Relaxed structures from a DFT study of the reaction N-SiBr3* + NH3 → N-SiBr2(NH2)* + HBr (co-reactant's ligand exchange; following N-H* + SiBr4 → N-SiBr3* + HBr; the grafted Si is bonded to one NH of the surface) on β-Si3N4(0001) with 6.0 NH2 and 6.0 NH per nm²

They can include metastable forms, forms that only their symmetry keeps from distorting, and reference structures, such as a clean host or a free molecule. Many lattices were held, and may come from another functional. Learned potentials proposed many of the starting structures, and made any amorphous part.

A slab (3 Br, 47 H, 70 N and 46 Si atoms), relaxed in r2SCAN+rVV10 with the first 60 atoms held:
166
Lattice="13.1581 0 0 -6.5791 11.3953 0 0 0 25" pbc="T T F"
H 10.907 0.976 6
H 6.859 1.361 6
H 1.971 1.461 6
H 4.328 4.775 6
H 0.28 5.159 6
H 8.55 5.26 6
H -2.251 8.573 6
H 6.859 8.958 6
H 1.971 9.058 6
H 4.546 1.866 6.36
H -0.657 2.727 6.36
H 9.268 3.005 6.359
H -2.033 5.664 6.36
H 5.922 6.525 6.36
H 2.69 6.803 6.359
H 4.546 9.463 6.36
H -0.657 10.323 6.36
H -3.89 10.602 6.359
N 8.772 0 7.197
Si 10.487 0.212 7.197
Si 7.731 1.378 7.197
Si 1.52 2.207 7.197
N -0.203 2.392 7.197
N 4.609 2.426 7.197
N 8.752 2.779 7.197
N 2.193 3.798 7.197
Si 3.908 4.011 7.197
Si 1.152 5.177 7.197
Si 8.099 6.006 7.197
N -1.97 6.225 7.197
N 6.376 6.19 7.197
N 2.173 6.577 7.197
N -4.386 7.597 7.197
Si -2.672 7.809 7.197
Si 7.731 8.975 7.197
Si 1.52 9.804 7.197
N -0.203 9.989 7.197
N 4.609 10.023 7.197
N -4.406 10.375 7.197
N 4.386 0 8.649
N 10.985 1.02 8.649
N 1.97 1.372 8.649
N 6.782 1.406 8.649
Si 5.059 1.591 8.649
Si -1.152 2.42 8.649
Si 9.251 3.586 8.649
N -2.193 3.798 8.649
N 4.406 4.818 8.649
N 0.203 5.205 8.649
N 8.549 5.171 8.649
Si -1.52 5.39 8.649
Si 5.427 6.218 8.649
Si 2.672 7.384 8.649
N 4.386 7.597 8.649
N -2.173 8.617 8.649
N 1.97 8.969 8.649
N 6.782 9.003 8.649
Si 5.059 9.188 8.649
Si -1.152 10.017 8.649
Si -3.908 11.183 8.649
Si 10.489 0.199 10.101
Si 7.737 1.39 10.103
Si 1.507 2.208 10.102
N -0.22 2.391 10.096
N 4.617 2.414 10.094
N 8.762 2.79 10.093
N 2.191 3.8 10.132
Si 3.913 3.998 10.102
Si 1.156 5.189 10.105
Si 8.088 6.008 10.101
N -1.959 6.211 10.098
N 6.362 6.188 10.093
N 2.182 6.589 10.089
N -4.384 7.598 10.13
Si -2.663 7.797 10.104
Si 7.74 8.988 10.102
Si 1.501 9.802 10.102
N -0.222 9.989 10.095
N 4.617 10.01 10.095
N -4.4 10.392 10.095
N 2.19 11.392 10.132
Si 2.682 7.402 11.536
N 4.381 0.004 11.642
N 10.979 1.002 11.556
N 1.95 1.38 11.557
N 6.797 1.422 11.556
Si 5.078 1.588 11.555
Si -1.169 2.403 11.55
Si 9.246 3.601 11.554
N 4.408 4.8 11.555
N 0.219 5.229 11.568
N 8.536 5.176 11.553
Si -1.504 5.387 11.562
Si 5.421 6.201 11.555
N 4.395 7.598 11.641
N -2.164 8.598 11.559
N 1.943 8.967 11.56
N 6.799 9.018 11.555
Si 5.082 9.186 11.555
Si -1.17 10.01 11.555
Si -3.916 11.201 11.557
N -2.192 3.798 11.651
N -0.155 2.404 12.927
N 4.567 2.454 12.934
N 8.755 2.723 12.933
N -2.022 6.246 12.949
N 6.424 6.212 12.935
N 2.221 6.506 12.925
N -0.167 10.042 12.935
N 4.561 10.054 12.933
N -4.41 10.327 12.939
Si 10.47 0.229 13.024
Si 7.715 1.37 13.03
Si 1.541 2.205 13.025
Si 3.902 4.02 13.022
Si 1.159 5.16 13.029
Si 8.118 6.006 13.018
Si -2.681 7.828 13.027
Si 7.725 8.961 13.022
Si 1.52 9.822 13.014
N 8.766 0.001 13.198
N 2.192 3.794 13.181
N -4.386 7.596 13.176
H 3.032 6.356 13.539
H 4.183 1.819 13.634
H 9.496 2.703 13.633
H -2.496 5.619 13.604
H 6.079 6.878 13.627
H -3.652 10.281 13.623
H -0.513 10.714 13.621
H -0.604 2.901 13.687
H 4.24 9.423 13.663
H 1.941 7.841 13.987
N 1.969 8.823 14.348
N 10.927 1.121 14.436
N 6.721 1.317 14.427
N 2.083 1.385 14.436
N 4.318 4.944 14.409
N 8.689 5.174 14.422
N -2.25 8.735 14.426
N 6.725 8.884 14.425
N 0.29 5.301 14.52
H -0.569 5.841 14.467
H 1.799 0.43 14.601
H 11.921 1.169 14.625
H 6.078 2.073 14.608
H 8.347 4.232 14.56
H 5.282 5.166 14.607
H -1.278 8.96 14.588
H 6.095 9.648 14.627
H 0.14 4.46 15.06
H 10.439 0.8 15.265
H 7.14 0.953 15.272
H 2.146 1.927 15.285
H 3.787 4.787 15.254
H 8.588 5.716 15.273
H -2.705 8.448 15.282
H 7.181 8.551 15.265
H 1.403 6.518 15.956
Si 2.016 8.78 16.012
N 1.968 7.17 16.508
H 5.191 7.508 16.856
Br 3.917 9.658 16.875
Br 0.442 10.089 16.935
Br 6.086 6.438 17.211
H 2.026 6.912 17.481

A slab (3 Br, 47 H, 70 N and 46 Si atoms), relaxed in r2SCAN+rVV10 with the first 60 atoms held:
166
Lattice="13.1581 0 0 -6.5791 11.3953 0 0 0 25" pbc="T T F"
H 10.907 0.976 6
H 6.859 1.361 6
H 1.971 1.461 6
H 4.328 4.775 6
H 0.28 5.159 6
H 8.55 5.26 6
H -2.251 8.573 6
H 6.859 8.958 6
H 1.971 9.058 6
H 4.546 1.866 6.36
H -0.657 2.727 6.36
H 9.268 3.005 6.359
H -2.033 5.664 6.36
H 5.922 6.525 6.36
H 2.69 6.803 6.359
H 4.546 9.463 6.36
H -0.657 10.323 6.36
H -3.89 10.602 6.359
N 8.772 0 7.197
Si 10.487 0.212 7.197
Si 7.731 1.378 7.197
Si 1.52 2.207 7.197
N -0.203 2.392 7.197
N 4.609 2.426 7.197
N 8.752 2.779 7.197
N 2.193 3.798 7.197
Si 3.908 4.011 7.197
Si 1.152 5.177 7.197
Si 8.099 6.006 7.197
N -1.97 6.225 7.197
N 6.376 6.19 7.197
N 2.173 6.577 7.197
N -4.386 7.597 7.197
Si -2.672 7.809 7.197
Si 7.731 8.975 7.197
Si 1.52 9.804 7.197
N -0.203 9.989 7.197
N 4.609 10.023 7.197
N -4.406 10.375 7.197
N 4.386 0 8.649
N 10.985 1.02 8.649
N 1.97 1.372 8.649
N 6.782 1.406 8.649
Si 5.059 1.591 8.649
Si -1.152 2.42 8.649
Si 9.251 3.586 8.649
N -2.193 3.798 8.649
N 4.406 4.818 8.649
N 0.203 5.205 8.649
N 8.549 5.171 8.649
Si -1.52 5.39 8.649
Si 5.427 6.218 8.649
Si 2.672 7.384 8.649
N 4.386 7.597 8.649
N -2.173 8.617 8.649
N 1.97 8.969 8.649
N 6.782 9.003 8.649
Si 5.059 9.188 8.649
Si -1.152 10.017 8.649
Si -3.908 11.183 8.649
Si 10.491 0.198 10.093
Si 7.737 1.381 10.095
Si 1.506 2.211 10.101
N -0.22 2.393 10.094
N 4.616 2.414 10.092
N 8.757 2.789 10.1
N 2.193 3.8 10.124
Si 3.913 3.999 10.103
Si 1.159 5.189 10.1
Si 8.085 6.01 10.101
N -1.965 6.213 10.094
N 6.36 6.19 10.096
N 2.18 6.594 10.096
N -4.387 7.6 10.126
Si -2.668 7.8 10.104
Si 7.737 8.988 10.102
Si 1.511 9.801 10.105
N -0.217 9.987 10.102
N 4.62 10.009 10.098
N -4.402 10.39 10.095
N 2.195 11.391 10.114
N 10.978 1.011 11.539
N 6.789 1.389 11.537
N 0.212 5.215 11.547
N 4.378 0.002 11.646
N 1.953 1.381 11.552
Si 5.072 1.588 11.553
Si -1.161 2.408 11.557
Si 9.239 3.607 11.556
N 4.407 4.8 11.555
N 8.544 5.189 11.556
Si -1.505 5.382 11.55
Si 5.414 6.2 11.558
Si 2.668 7.398 11.559
N -2.179 8.604 11.561
N 1.969 8.98 11.566
N 6.797 9.015 11.559
Si 5.078 9.183 11.56
Si -1.17 10.009 11.555
Si -3.918 11.204 11.554
N 10.959 3.797 11.656
N 4.388 7.596 11.66
N -0.156 2.408 12.935
N 4.577 2.462 12.932
N 8.689 2.747 12.934
N 6.425 6.207 12.937
N -2.012 6.255 12.93
N 2.165 6.521 12.945
N -0.158 10 12.934
N 4.58 10.065 12.943
N -4.419 10.332 12.938
Si 10.469 0.229 12.992
Si 7.705 1.357 13.007
Si 1.541 2.21 13.019
Si 3.899 4.028 13.031
Si 1.13 5.149 13.016
Si 8.117 6.019 13.016
Si -2.681 7.82 13.023
Si 7.719 8.964 13.028
Si 1.533 9.819 13.027
N 8.765 0.007 13.115
N 2.193 3.8 13.165
N -4.383 7.605 13.174
H 4.19 1.839 13.641
H -0.484 3.081 13.631
H -2.345 5.616 13.648
H 2.942 6.429 13.604
H 6.082 6.886 13.619
H 4.245 9.438 13.671
H -3.702 10.374 13.658
H 9.109 3.108 13.781
H -0.701 10.041 13.789
H 1.857 7.957 14.27
N 2.108 1.39 14.431
N 4.331 4.9 14.434
N 0.103 5.04 14.4
N 6.739 8.868 14.437
N 10.97 0.944 14.496
N 6.842 1.407 14.512
N 8.634 5.186 14.457
N -2.203 8.66 14.467
N 1.976 8.957 14.463
H 1.738 0.471 14.63
H 6.187 0.642 14.649
H 11.982 0.963 14.589
H 6.296 2.257 14.623
H 5.264 5.233 14.608
H -0.499 5.839 14.552
H 10.656 1.896 14.655
H 6.067 9.582 14.673
H 8.021 4.454 14.795
H -1.279 8.484 14.845
H 0.646 4.902 15.247
H 3.716 4.988 15.229
H 8.833 5.819 15.222
H -2.871 8.591 15.224
H 2.121 1.965 15.264
H 7.163 8.478 15.267
H 9.742 0.058 15.605
H 8.09 0.255 15.644
Si 2.124 9.216 16.144
N 2.29 11.134 16.086
Br 2.014 6.845 16.674
H 8.926 0.06 17.05
Br 4.211 9.269 17.13
Br 0.185 9.564 17.339

A slab (3 Br, 47 H, 70 N and 46 Si atoms), relaxed in r2SCAN+rVV10 with the first 60 atoms held:
166
Lattice="13.1581 0 0 -6.5791 11.3953 0 0 0 25" pbc="T T F"
H 10.907 0.976 6
H 6.859 1.361 6
H 1.971 1.461 6
H 4.328 4.775 6
H 0.28 5.159 6
H 8.55 5.26 6
H -2.251 8.573 6
H 6.859 8.958 6
H 1.971 9.058 6
H 4.546 1.866 6.36
H -0.657 2.727 6.36
H 9.268 3.005 6.359
H -2.033 5.664 6.36
H 5.922 6.525 6.36
H 2.69 6.803 6.359
H 4.546 9.463 6.36
H -0.657 10.323 6.36
H -3.89 10.602 6.359
N 8.772 0 7.197
Si 10.487 0.212 7.197
Si 7.731 1.378 7.197
Si 1.52 2.207 7.197
N -0.203 2.392 7.197
N 4.609 2.426 7.197
N 8.752 2.779 7.197
N 2.193 3.798 7.197
Si 3.908 4.011 7.197
Si 1.152 5.177 7.197
Si 8.099 6.006 7.197
N -1.97 6.225 7.197
N 6.376 6.19 7.197
N 2.173 6.577 7.197
N -4.386 7.597 7.197
Si -2.672 7.809 7.197
Si 7.731 8.975 7.197
Si 1.52 9.804 7.197
N -0.203 9.989 7.197
N 4.609 10.023 7.197
N -4.406 10.375 7.197
N 4.386 0 8.649
N 10.985 1.02 8.649
N 1.97 1.372 8.649
N 6.782 1.406 8.649
Si 5.059 1.591 8.649
Si -1.152 2.42 8.649
Si 9.251 3.586 8.649
N -2.193 3.798 8.649
N 4.406 4.818 8.649
N 0.203 5.205 8.649
N 8.549 5.171 8.649
Si -1.52 5.39 8.649
Si 5.427 6.218 8.649
Si 2.672 7.384 8.649
N 4.386 7.597 8.649
N -2.173 8.617 8.649
N 1.97 8.969 8.649
N 6.782 9.003 8.649
Si 5.059 9.188 8.649
Si -1.152 10.017 8.649
Si -3.908 11.183 8.649
Si 10.493 0.2 10.103
Si 7.738 1.39 10.103
Si 1.504 2.206 10.103
N -0.22 2.39 10.095
N 4.619 2.415 10.094
N 8.761 2.789 10.092
N 2.192 3.798 10.132
Si 3.913 3.998 10.101
Si 1.158 5.188 10.1
Si 8.087 6.008 10.101
N -1.962 6.213 10.092
N 6.361 6.19 10.093
N 2.183 6.589 10.094
N -4.385 7.599 10.128
Si -2.665 7.799 10.103
Si 7.739 8.988 10.103
Si 1.504 9.802 10.103
N -0.219 9.989 10.095
N 4.615 10.008 10.097
N -4.401 10.391 10.095
N 2.192 11.391 10.139
Si 2.678 7.397 11.549
N 4.382 0.004 11.642
N 10.987 1.001 11.557
N 1.95 1.377 11.557
N 6.797 1.419 11.557
Si 5.078 1.587 11.555
Si -1.165 2.408 11.556
Si 9.245 3.602 11.554
N -2.193 3.799 11.643
N 4.408 4.804 11.554
N 0.214 5.228 11.553
N 8.531 5.173 11.551
Si -1.51 5.387 11.553
Si 5.423 6.203 11.556
N -2.165 8.602 11.554
N 1.943 8.965 11.567
N 6.796 9.017 11.557
Si 5.08 9.187 11.558
Si -1.169 10.011 11.553
Si -3.915 11.199 11.559
N 4.392 7.597 11.651
N -0.154 2.432 12.932
N 4.563 2.452 12.935
N 8.754 2.725 12.932
N 6.425 6.207 12.939
N -2.025 6.252 12.931
N 2.203 6.511 12.948
N -0.165 10.046 12.936
N 4.558 10.058 12.937
N -4.406 10.323 12.941
Si 10.476 0.238 13.029
Si 7.718 1.373 13.028
Si 1.538 2.21 13.02
Si 3.902 4.02 13.016
Si 1.14 5.152 13.012
Si 8.122 6.004 13.02
Si -2.683 7.831 13.021
Si 7.726 8.958 13.022
Si 1.521 9.826 13.013
N 8.769 -0.001 13.211
N 2.196 3.801 13.178
N 8.771 7.594 13.164
H 3.02 6.345 13.55
H 4.152 1.819 13.622
H 9.504 2.691 13.624
H -0.497 3.104 13.62
H -2.466 5.617 13.599
H 6.088 6.887 13.622
H -3.649 10.265 13.626
H -0.506 10.732 13.613
H 4.259 9.426 13.674
H 1.898 7.837 14.056
N 10.919 1.167 14.41
N 6.714 1.317 14.421
N 2.103 1.383 14.425
N 4.329 4.943 14.409
N 0.119 5.114 14.405
N 8.697 5.187 14.424
N -2.253 8.729 14.425
N 1.952 8.831 14.382
N 6.727 8.876 14.43
H 11.903 1.37 14.529
H -0.539 5.885 14.456
H -1.279 8.983 14.525
H 1.811 0.425 14.56
H 6.051 2.065 14.569
H 8.365 4.256 14.627
H 5.304 5.16 14.564
H 6.111 9.652 14.628
H 10.505 0.843 15.274
H 7.154 1.018 15.28
H 2.049 1.915 15.283
H 3.856 4.691 15.267
H 0.636 5.034 15.272
H 8.798 5.76 15.253
H -2.592 8.293 15.279
H 7.221 8.587 15.265
Si 1.982 8.984 16.036
H -2.139 5.537 16.16
N -2.297 6.367 16.726
Br 3.793 9.993 16.84
H -1.387 6.802 16.851
Br 0.251 10.08 16.895
Br 1.976 6.964 16.971
H -2.58 6.038 17.644

A slab (3 Br, 47 H, 70 N and 46 Si atoms), relaxed in r2SCAN+rVV10 with the first 60 atoms held:
166
Lattice="13.1581 0 0 -6.5791 11.3953 0 0 0 25" pbc="T T F"
H 10.907 0.976 6
H 6.859 1.361 6
H 1.971 1.461 6
H 4.328 4.775 6
H 0.28 5.159 6
H 8.55 5.26 6
H -2.251 8.573 6
H 6.859 8.958 6
H 1.971 9.058 6
H 4.546 1.866 6.36
H -0.657 2.727 6.36
H 9.268 3.005 6.359
H -2.033 5.664 6.36
H 5.922 6.525 6.36
H 2.69 6.803 6.359
H 4.546 9.463 6.36
H -0.657 10.323 6.36
H -3.89 10.602 6.359
N 8.772 0 7.197
Si 10.487 0.212 7.197
Si 7.731 1.378 7.197
Si 1.52 2.207 7.197
N -0.203 2.392 7.197
N 4.609 2.426 7.197
N 8.752 2.779 7.197
N 2.193 3.798 7.197
Si 3.908 4.011 7.197
Si 1.152 5.177 7.197
Si 8.099 6.006 7.197
N -1.97 6.225 7.197
N 6.376 6.19 7.197
N 2.173 6.577 7.197
N -4.386 7.597 7.197
Si -2.672 7.809 7.197
Si 7.731 8.975 7.197
Si 1.52 9.804 7.197
N -0.203 9.989 7.197
N 4.609 10.023 7.197
N -4.406 10.375 7.197
N 4.386 0 8.649
N 10.985 1.02 8.649
N 1.97 1.372 8.649
N 6.782 1.406 8.649
Si 5.059 1.591 8.649
Si -1.152 2.42 8.649
Si 9.251 3.586 8.649
N -2.193 3.798 8.649
N 4.406 4.818 8.649
N 0.203 5.205 8.649
N 8.549 5.171 8.649
Si -1.52 5.39 8.649
Si 5.427 6.218 8.649
Si 2.672 7.384 8.649
N 4.386 7.597 8.649
N -2.173 8.617 8.649
N 1.97 8.969 8.649
N 6.782 9.003 8.649
Si 5.059 9.188 8.649
Si -1.152 10.017 8.649
Si -3.908 11.183 8.649
Si 10.497 0.2 10.102
Si 7.74 1.385 10.093
Si 1.504 2.211 10.101
N -0.221 2.396 10.094
N 4.613 2.413 10.089
N 8.761 2.79 10.1
N 2.191 3.8 10.127
Si 3.912 3.999 10.102
Si 1.158 5.189 10.102
Si 8.085 6.005 10.103
N -1.965 6.213 10.094
N 6.362 6.186 10.093
N 2.18 6.591 10.094
N 8.771 7.596 10.13
Si -2.668 7.799 10.104
Si 7.738 8.986 10.102
Si 1.512 9.802 10.104
N -0.216 9.993 10.1
N 4.62 10.009 10.097
N -4.403 10.391 10.095
N 2.198 11.394 10.121
N 6.79 1.405 11.536
Si 5.069 1.589 11.549
N 4.373 0.004 11.64
N 11.002 1.001 11.563
N 1.938 1.38 11.558
Si -1.159 2.417 11.557
Si 9.237 3.6 11.566
N 4.411 4.795 11.553
N 0.213 5.225 11.553
N 8.532 5.175 11.559
Si -1.507 5.387 11.553
Si 5.419 6.193 11.555
Si 2.671 7.397 11.553
N 4.39 7.584 11.641
N -2.18 8.605 11.559
N 1.964 8.974 11.562
N 6.796 9.017 11.556
Si 5.077 9.168 11.551
Si -1.175 10.012 11.55
Si -3.924 11.205 11.555
N 10.957 3.798 11.655
N -0.163 2.461 12.946
N 4.557 2.455 12.925
N 6.428 6.211 12.933
N -2.016 6.254 12.933
N 2.182 6.531 12.948
N -0.164 10.014 12.927
N 4.548 10.016 12.935
N -4.419 10.328 12.938
Si 10.486 0.201 13.008
Si 7.713 1.343 12.996
Si 1.536 2.222 13.023
N 8.726 2.721 12.955
Si 3.9 4.027 13.028
Si 1.141 5.168 13.02
Si 8.12 6.011 13.022
Si -2.684 7.819 13.022
Si 7.717 8.961 13.025
Si 1.524 9.816 13.019
N 2.196 11.388 13.114
N 2.194 3.81 13.169
N -4.386 7.604 13.175
H 4.157 1.835 13.63
H -0.439 3.222 13.577
H -2.424 5.622 13.623
H 2.966 6.428 13.599
H 6.079 6.882 13.619
H 4.197 9.377 13.644
H 9.432 2.738 13.688
H -3.707 10.376 13.661
H -0.708 9.998 13.783
H 11.768 1.622 14.314
H 1.868 7.964 14.295
N 2.095 1.389 14.429
N 4.343 4.907 14.421
N 0.12 5.073 14.407
N 8.691 5.194 14.432
N 6.732 8.867 14.43
H 6.012 0.691 14.453
N 10.988 0.987 14.479
N 6.778 1.358 14.469
H -0.549 5.825 14.513
N -2.196 8.664 14.462
N 1.945 8.97 14.471
H 1.703 0.474 14.61
H 6.346 2.261 14.641
H 8.338 4.269 14.632
H 5.29 5.197 14.602
H 6.045 9.575 14.637
H -1.28 8.452 14.845
H 11.343 0.307 15.15
H 3.751 4.941 15.237
H -2.868 8.599 15.216
H 2.073 1.957 15.267
H 0.647 4.981 15.269
H 8.72 5.76 15.27
H 7.158 8.509 15.273
H 7.798 0.275 15.609
H 9.428 0.259 15.605
Si 2.094 9.278 16.14
N 2.041 11.217 16.069
Br 2.248 6.927 16.705
H 8.628 0.146 17.035
Br 4.212 9.581 17.04
Br 0.173 9.45 17.394

A slab (3 Br, 47 H, 70 N and 46 Si atoms), relaxed in r2SCAN+rVV10 with the first 60 atoms held:
166
Lattice="13.1581 0 0 -6.5791 11.3953 0 0 0 25" pbc="T T F"
H 10.907 0.976 6
H 6.859 1.361 6
H 1.971 1.461 6
H 4.328 4.775 6
H 0.28 5.159 6
H 8.55 5.26 6
H -2.251 8.573 6
H 6.859 8.958 6
H 1.971 9.058 6
H 4.546 1.866 6.36
H -0.657 2.727 6.36
H 9.268 3.005 6.359
H -2.033 5.664 6.36
H 5.922 6.525 6.36
H 2.69 6.803 6.359
H 4.546 9.463 6.36
H -0.657 10.323 6.36
H -3.89 10.602 6.359
N 8.772 0 7.197
Si 10.487 0.212 7.197
Si 7.731 1.378 7.197
Si 1.52 2.207 7.197
N -0.203 2.392 7.197
N 4.609 2.426 7.197
N 8.752 2.779 7.197
N 2.193 3.798 7.197
Si 3.908 4.011 7.197
Si 1.152 5.177 7.197
Si 8.099 6.006 7.197
N -1.97 6.225 7.197
N 6.376 6.19 7.197
N 2.173 6.577 7.197
N -4.386 7.597 7.197
Si -2.672 7.809 7.197
Si 7.731 8.975 7.197
Si 1.52 9.804 7.197
N -0.203 9.989 7.197
N 4.609 10.023 7.197
N -4.406 10.375 7.197
N 4.386 0 8.649
N 10.985 1.02 8.649
N 1.97 1.372 8.649
N 6.782 1.406 8.649
Si 5.059 1.591 8.649
Si -1.152 2.42 8.649
Si 9.251 3.586 8.649
N -2.193 3.798 8.649
N 4.406 4.818 8.649
N 0.203 5.205 8.649
N 8.549 5.171 8.649
Si -1.52 5.39 8.649
Si 5.427 6.218 8.649
Si 2.672 7.384 8.649
N 4.386 7.597 8.649
N -2.173 8.617 8.649
N 1.97 8.969 8.649
N 6.782 9.003 8.649
Si 5.059 9.188 8.649
Si -1.152 10.017 8.649
Si -3.908 11.183 8.649
Si 10.493 0.2 10.103
Si 7.738 1.39 10.103
Si 1.504 2.206 10.103
N -0.22 2.39 10.095
N 4.619 2.414 10.094
N 8.761 2.789 10.092
N 2.192 3.798 10.131
Si 3.914 3.998 10.101
Si 1.158 5.188 10.1
Si 8.087 6.007 10.102
N -1.962 6.213 10.092
N 6.361 6.19 10.093
N 2.183 6.589 10.094
N -4.385 7.598 10.128
Si -2.665 7.799 10.103
Si 7.739 8.988 10.103
Si 1.504 9.802 10.103
N -0.219 9.989 10.095
N 4.615 10.008 10.097
N -4.4 10.391 10.095
N 2.192 11.391 10.139
Si 2.678 7.397 11.548
N 4.383 0.004 11.642
N 10.987 1.001 11.557
N 1.95 1.377 11.557
N 6.798 1.419 11.557
Si 5.078 1.587 11.555
Si -1.165 2.408 11.556
Si 9.245 3.602 11.554
N -2.193 3.799 11.643
N 4.408 4.803 11.554
N 0.214 5.228 11.553
N 8.531 5.173 11.552
Si -1.51 5.387 11.553
Si 5.423 6.203 11.556
N -2.165 8.602 11.555
N 1.942 8.964 11.567
N 6.796 9.018 11.557
Si 5.08 9.187 11.558
Si -1.169 10.01 11.553
Si -3.915 11.199 11.559
N 4.392 7.597 11.651
N -0.154 2.432 12.932
N 4.564 2.452 12.935
N 8.754 2.724 12.932
N 6.425 6.208 12.938
N -2.025 6.251 12.931
N 2.204 6.511 12.948
N -0.166 10.044 12.937
N 4.557 10.057 12.936
N -4.406 10.323 12.941
Si 10.476 0.238 13.029
Si 7.719 1.372 13.029
Si 1.538 2.21 13.02
Si 3.902 4.019 13.016
Si 1.14 5.151 13.011
Si 8.122 6.004 13.02
Si -2.683 7.83 13.021
Si 7.726 8.958 13.022
Si 1.52 9.825 13.013
N 2.196 3.801 13.179
N 8.771 7.594 13.164
N 2.19 11.394 13.212
H 3.021 6.343 13.548
H 4.15 1.819 13.622
H 9.501 2.695 13.627
H -0.498 3.104 13.62
H -2.467 5.615 13.598
H 6.09 6.892 13.62
H -3.648 10.265 13.626
H -0.505 10.732 13.613
H 4.255 9.425 13.672
H 1.901 7.834 14.051
N 10.92 1.164 14.411
N 6.715 1.317 14.422
N 2.102 1.383 14.425
N 4.329 4.944 14.409
N 0.12 5.116 14.405
N 8.696 5.186 14.424
N -2.254 8.726 14.427
N 1.953 8.828 14.381
N 6.726 8.878 14.429
H 11.903 1.366 14.531
H -0.534 5.89 14.456
H -1.281 8.982 14.53
H 1.81 0.425 14.56
H 6.052 2.064 14.571
H 8.36 4.255 14.626
H 5.304 5.164 14.561
H 6.106 9.653 14.622
H 10.505 0.837 15.275
H 7.154 1.015 15.281
H 2.049 1.915 15.283
H 3.858 4.692 15.267
H 0.638 5.035 15.271
H 8.793 5.757 15.254
H -2.597 8.293 15.28
H 7.217 8.593 15.267
Si 1.985 8.976 16.034
H -2.103 5.565 16.136
N -2.289 6.369 16.731
Br 3.795 9.985 16.839
H -1.395 6.835 16.864
Br 0.253 10.07 16.897
Br 1.98 6.956 16.968
H -2.549 5.997 17.64

A slab (2 Br, 46 H, 70 N and 46 Si atoms), relaxed in r2SCAN+rVV10 with the first 60 atoms held:
164
Lattice="13.1581 0 0 -6.5791 11.3953 0 0 0 25" pbc="T T F"
H 10.907 0.976 6
H 6.859 1.361 6
H 1.971 1.461 6
H 4.328 4.775 6
H 0.28 5.159 6
H 8.55 5.26 6
H -2.251 8.573 6
H 6.859 8.958 6
H 1.971 9.058 6
H 4.546 1.866 6.36
H -0.657 2.727 6.36
H 9.268 3.005 6.359
H -2.033 5.664 6.36
H 5.922 6.525 6.36
H 2.69 6.803 6.359
H 4.546 9.463 6.36
H -0.657 10.323 6.36
H -3.89 10.602 6.359
N 8.772 0 7.197
Si 10.487 0.212 7.197
Si 7.731 1.378 7.197
Si 1.52 2.207 7.197
N -0.203 2.392 7.197
N 4.609 2.426 7.197
N 8.752 2.779 7.197
N 2.193 3.798 7.197
Si 3.908 4.011 7.197
Si 1.152 5.177 7.197
Si 8.099 6.006 7.197
N -1.97 6.225 7.197
N 6.376 6.19 7.197
N 2.173 6.577 7.197
N -4.386 7.597 7.197
Si -2.672 7.809 7.197
Si 7.731 8.975 7.197
Si 1.52 9.804 7.197
N -0.203 9.989 7.197
N 4.609 10.023 7.197
N -4.406 10.375 7.197
N 4.386 0 8.649
N 10.985 1.02 8.649
N 1.97 1.372 8.649
N 6.782 1.406 8.649
Si 5.059 1.591 8.649
Si -1.152 2.42 8.649
Si 9.251 3.586 8.649
N -2.193 3.798 8.649
N 4.406 4.818 8.649
N 0.203 5.205 8.649
N 8.549 5.171 8.649
Si -1.52 5.39 8.649
Si 5.427 6.218 8.649
Si 2.672 7.384 8.649
N 4.386 7.597 8.649
N -2.173 8.617 8.649
N 1.97 8.969 8.649
N 6.782 9.003 8.649
Si 5.059 9.188 8.649
Si -1.152 10.017 8.649
Si -3.908 11.183 8.649
Si 10.492 0.201 10.102
Si 7.737 1.386 10.103
Si 1.504 2.207 10.103
N -0.222 2.39 10.097
N 4.619 2.412 10.095
N 8.76 2.789 10.094
N 2.192 3.798 10.13
Si 3.914 3.996 10.101
Si 1.159 5.188 10.101
Si 8.087 6.012 10.099
N -1.961 6.213 10.094
N 6.362 6.189 10.093
N 2.182 6.59 10.094
N -4.385 7.6 10.128
Si -2.664 7.799 10.103
Si 7.739 8.989 10.102
Si 1.504 9.802 10.102
N -0.22 9.988 10.095
N 4.619 10.011 10.095
N -4.4 10.392 10.095
N 2.193 11.392 10.133
Si 9.247 3.608 11.545
N 4.383 0.001 11.646
N 10.982 1.004 11.558
N 1.947 1.376 11.557
N 6.798 1.412 11.557
Si 5.079 1.586 11.557
Si -1.166 2.407 11.56
N -2.193 3.801 11.649
N 4.41 4.8 11.553
N 0.216 5.223 11.556
N 8.541 5.184 11.55
Si -1.505 5.389 11.555
Si 5.418 6.202 11.553
Si 2.674 7.4 11.55
N 4.391 7.597 11.646
N -2.167 8.6 11.557
N 1.947 8.97 11.56
N 6.798 9.014 11.557
Si 5.081 9.184 11.553
Si -1.167 10.008 11.556
Si -3.915 11.2 11.558
N -0.159 2.428 12.943
N 4.567 2.453 12.936
N 8.728 2.738 12.917
N 6.424 6.212 12.933
N -2.017 6.255 12.936
N 2.198 6.51 12.938
N -0.16 10.025 12.936
N 4.568 10.058 12.928
N -4.409 10.324 12.94
Si 10.468 0.225 13.025
Si 7.711 1.371 13.036
Si 1.538 2.209 13.022
Si 3.901 4.021 13.019
Si 1.144 5.157 13.017
Si 8.118 6.011 13.013
Si -2.678 7.83 13.026
Si 7.722 8.96 13.026
Si 1.53 9.821 13.016
N 8.764 0.007 13.195
N 2.194 3.798 13.177
N -4.383 7.597 13.182
H 4.153 1.82 13.623
H -0.481 3.126 13.616
H -2.397 5.618 13.634
H 2.998 6.382 13.567
H 6.085 6.893 13.615
H -3.653 10.282 13.625
H -0.522 10.671 13.637
H 9.299 2.967 13.72
H 4.259 9.425 13.662
H 1.872 7.884 14.149
N 2.103 1.38 14.425
N 6.755 1.35 14.449
N 4.326 4.941 14.41
N 0.143 5.105 14.424
N 8.644 5.168 14.439
N -2.244 8.727 14.43
N 2.008 8.88 14.385
N 6.724 8.871 14.43
N 11 0.922 14.516
H 11.953 1.271 14.495
H -0.501 5.877 14.54
H 1.794 0.428 14.568
H 6.035 2.033 14.617
H 5.292 5.18 14.575
H -1.271 8.93 14.612
H 6.071 9.613 14.642
H 8.132 4.327 14.677
H 10.404 1.611 14.957
H 7.064 0.859 15.274
H 2.058 1.918 15.281
H 3.826 4.744 15.265
H 0.669 4.963 15.278
H 8.699 5.772 15.251
H -2.72 8.459 15.281
H 7.187 8.548 15.268
H 3.922 10.828 15.76
Si 2.25 9.162 16.02
N 3.633 10.055 16.374
Br 2.415 7.183 17.049
Br 0.41 10.096 16.963
H 3.845 10.261 17.341
